First-principles data

Q: What does r2SCAN+rVV10 give for perovskite BaTiO3 with 1 Si for Ti in 8 formula units (stress-free, space group Cm, pseudocubic axes a ≤ b ≤ c) (remark: not checked against measurements; functionals give different forms of the perovskite cell)?
A: The maximum angular distortion of the unit cell from 90° is 0.6 deg.